Simulation summary

Within LAK on r2SCAN geometries, an In atom (neighbours O at 2.09, 2.11, 2.16 and 2.34 Å; nearest metal Ga at 3.05 Å; 3.05 Å from the defect) with the most spin in its sphere at an O vacancy holding one H (charge 0; as H on metal; the missing O was bonded to 1 In, 1 Ga and 1 Zn; nearest metals Ga at 1.7 Å, Zn at 1.9 Å, Zn at 2.9 Å, In at 3.1 Å and In at 3.6 Å) in InGaZnO4 in a low-density amorphous state at 5.24 g/cm³ (remark: a learned potential made the glass; it may ionize in a larger cell) is found to have a local s spin magnetization inside the PAW sphere of 0.148 electrons, a p spin population ρp inside the atom's PAW sphere of 0.067 electrons and an on-site d spin population (PAW sphere) of -0.003 electrons.